Simulation summary

PET-OMat-S (machine-learned potential) run on orthorhombic In3Al2Sb2As3 (Imm2, no. 44) finished: volume = 29.6 Å³/atom
r2SCAN meta-GGA run on orthorhombic NbWAl2Rh2 (Imm2, no. 44) finished: volume = 14.8 Å³/atom